Within vdW-DF-cx, TiNbCN (P3m1, #156) is found to have a near-Fermi-level density of states (DOS, window half-width ≈ 0.2 eV) of 0.717 states/eV per atom and an average v_F of 2.495 10⁵ m/s.
ordered CdS₀.₅Se₀.₅ (Cm, #8) was studied in PBE+D3(BJ), where its computed bandgap energy equals 0.81 eV.